ωB97X-D3(BJ) run on gaseous NbF4(OiPr)⁻, doublet, anion of: tetrafluoro(isopropoxo)niobium finished: zero-point energy = 2.884 eV
r2SCAN+rVV10 run on freestanding (101)-oriented tetragonal Hf₀.₅Zr₀.₅O₂ (P42/nmc) thin film with a thickness of 5 cation layers, indexed using lattice parameters 3.6, 3.6 and 5.2 Å, alternating planes of hafnium and zirconium, uptake of 1 HF per 45 Å² cell on each face (remark: not checked against measurements; the bare film is only metastable) finished: energy change from the bare film (per HF taken up, negative if favorable) = -2.419 eV
DD-PBE0 on HSE06 geometries run on Ge (germanium), mercury substitutional (Hg_Ge), at the measured lattice, charge 0, spin 1, about C3v symmetry, nucleus: Ge with 4 Ge at 2.44 to 2.46 Å, 4.01 Å from the atom with the most spin, mean of 6 alike (remark: the ground state is unsure; probably depends on the cell's size; sensitive to the k-mesh) finished: net spin on the atom (in its Voronoi cell) = 0.034 electrons
RPBE//rev-vdW-DF2 run on SiH₂I* on Si-terminated RhSi(011) (MnP prototype, b < a < c) at a preadsorbed Cl coverage of 8.8 nm⁻², in-plane cell area 1.58 nm² (remark: the same calculation in rev-vdW-DF2 missed its lab check on clean surfaces) finished: formation energy (against SiH4(g), HI(g) and H2(g)) = -0.24 eV, change in adsorption energy from the clean surface (positive if weaker) = 1.22 eV
HSE06 on r2SCAN geometries run on amorphous In-Ga oxide (In:Ga = 1:5), O atom (bonded to 3 Ga; 3.19 Å from the defect) at an O vacancy (charge 0; the missing O was bonded to 3 Ga; nearest metals Ga at 1.5 Å, Ga at 1.7 Å, Ga at 1.9 Å, Ga at 3.6 Å and Ga at 3.6 Å) (remark: such values missed their lab check; a learned potential made the glass) finished: quadrupole coupling C_Q of ¹⁷O = 6.21 MHz
BEEF-vdW on rescaled rev-vdW-DF2 geometries run on inward transport of fluorine atoms at the (111)-oriented molybdenum surface, weakest-bound of 3 F adatoms per supercell (5.8 atoms/nm²), from its preferred subsurface site in the top 2.15 Å to its preferred site 2.15 to 4.3 Å below the surface, others still adsorbed (remark: not checked against measurements) finished: overall barrier (without zero-point energy) = 0.32 eV
HSE06 hybrid DFT run on 4H-silicon carbide (P6₃mc, no. 186), carbon interstitial paired with a carbon interstitial (Cᵢ–Cᵢ), energetically preferred configuration in each charge state (remark: not checked against measurements) finished: relaxation volume (charge +1, Fermi level at the valence band top) = 20.1 Å³, relaxation volume (charge +1, Fermi level at the conduction band bottom) = 20.5 Å³, slope of the formation energy with tensile biaxial strain in the (001) plane (charge +1, Fermi level at the valence band top) = -771 meV/%, slope of the formation energy with tensile strain under uniaxial stress along [100] (charge +1, Fermi level at the valence band top, minimum over orientations) = -427 meV/%, slope of the formation energy with tensile strain under uniaxial stress along [100] (charge +1, Fermi level at the valence band top, maximum over orientations) = -61 meV/%
HSE06-D3(BJ)//r2SCAN+rVV10 run on clean GaAs(001)-c(4×4)β, strained by −3.0% in its plane, neutral Al atom on Ga's site, 1.20 nm² cell (remark: r2SCAN+rVV10 missed its lab check) finished: segregation energy from the ninth atomic layer to the third atomic layer (negative if favourable) = 0.01 eV, segregation energy from the ninth atomic layer to the fifth atomic layer (negative if favourable) = -0.01 eV, segregation energy from the ninth atomic layer to the seventh atomic layer (negative if favourable) = 0.00 eV